First-principles data

We ran r2SCAN+rVV10 with HSE06 band edges on I4/mmm Ca4P2O(001) on Fm-3m CaF2(111) and found that its valence offset (film less substrate) is 5.84 eV and its conduction offset (film less substrate) is -1.62 eV.